First-principles data

Within r2SCAN, hexagonal HfBaGe3O9 in P-6c2, no. 188 is found to have a ρ of 5.16 g cm⁻³, an energy relative to the most stable decomposition products of 9 meV/atom and a cohesive energy of the solid of 5.74 eV/atom.
Within LDA, Hf2TaOs4In in P4/mmm is found to have a ρ of 18.28 g cm⁻³, an energy relative to the most stable decomposition products of 75 meV/atom and a density of states at the Fermi level of 0.10 per eV per atom.
hexagonal sodium hafnium tin boride NaHf2SnB3 in P-6m2, no. 187 was studied in r2SCAN, where its ρ equals 8.44 g cm⁻³, its energy relative to the most stable decomposition products equals 78 meV/atom, its cohesive energy of the solid equals 5.82 eV/atom and its density of states at the Fermi level equals 0.17 per eV per atom.
tetragonal intermetallic PrNiBi2 in P4/nmm, no. 129 was studied in r2SCAN, where its ρ equals 9.97 g cm⁻³, its energy relative to the most stable decomposition products equals 35 meV/atom and its density of states at the Fermi level equals 0.61 per eV per atom.
Within r2SCAN, monoclinic Ca3Ba3Li8Si4N12 in P2, no. 3 is found to have a ρ of 3.92 g cm⁻³, an energy relative to the most stable decomposition products of 30 meV/atom and a cohesive energy of the solid of 4.42 eV/atom.
Within r2SCAN, Ti28Au12Si2C21 in P-1 is found to have a ρ of 8.32 g cm⁻³, an energy relative to the most stable decomposition products of 19 meV/atom, a cohesive energy of the solid of 6.23 eV/atom and a density of states at the Fermi level of 0.38 per eV per atom.
tetragonal sodium strontium niobium oxide Na3SrNb4O12 in P4_2mc, no. 105 was studied in r2SCAN, where its ρ equals 4.92 g cm⁻³, its energy relative to the most stable decomposition products equals -8 meV/atom, its cohesive energy of the solid equals 6.10 eV/atom and its density of states at the Fermi level equals 0.17 per eV per atom.
ottemannite Sn2S3 in Pnma was studied in r²SCAN+rVV10, where its ρ equals 4.67 g cm⁻³, its energy relative to the most stable decomposition products equals -1 meV/atom and its cohesive energy of the solid equals 3.76 eV/atom. When Sn2S3 (Pnma) is measured, the density is 4.87 g/cm³ (ottemannite, synthetic).
Within r2SCAN, cubic SnMg2 is found to have a ρ of 3.60 g cm⁻³, an energy relative to the most stable decomposition products of -65 meV/atom and a cohesive energy of the solid of 2.49 eV/atom. Measurements on SnMg2 (Fm-3m) find a density of 3.53 g/cm³ (298 K).
monoclinic RhGa14SiN16 in Cm, no. 8 was studied in r2SCAN, where its ρ equals 6.07 g cm⁻³, its energy relative to the most stable decomposition products equals 115 meV/atom and its cohesive energy of the solid equals 4.51 eV/atom.
monoclinic magnesium aluminum tin nitride MgAl3SnN5 in P2_1, no. 4 was studied in r2SCAN, where its ρ equals 4.18 g cm⁻³, its energy relative to the most stable decomposition products equals 30 meV/atom and its cohesive energy of the solid equals 5.12 eV/atom.
tetragonal intermetallic Ti2GaAl in P4/mmm, no. 123 was studied in r2SCAN, where its ρ equals 5.05 g cm⁻³, its energy relative to the most stable decomposition products equals 11 meV/atom and its density of states at the Fermi level equals 0.70 per eV per atom.
orthorhombic chromium aluminum boride Cr4AlB4 in Immm, no. 71 was studied in r2SCAN, where its ρ equals 5.80 g cm⁻³, its energy relative to the most stable decomposition products equals -10 meV/atom, its cohesive energy of the solid equals 5.12 eV/atom and its density of states at the Fermi level equals 0.32 per eV per atom.
orthorhombic V40Rb2Sb11Se4Br2 in Imm2, no. 44 was studied in r²SCAN+rVV10, where its ρ equals 6.66 g cm⁻³, its energy relative to the most stable decomposition products equals 74 meV/atom, its cohesive energy of the solid equals 4.56 eV/atom and its density of states at the Fermi level equals 0.44 per eV per atom.
tetragonal YBa26O26N in I4mm, no. 107 was studied in r²SCAN0, where its ρ equals 6.05 g cm⁻³ and its energy relative to the most stable decomposition products equals 24 meV/atom.
Within PBE0, Ca16BiSi7O31F in P1 is found to have a ρ of 3.28 g cm⁻³ and an energy relative to the most stable decomposition products of 42 meV/atom.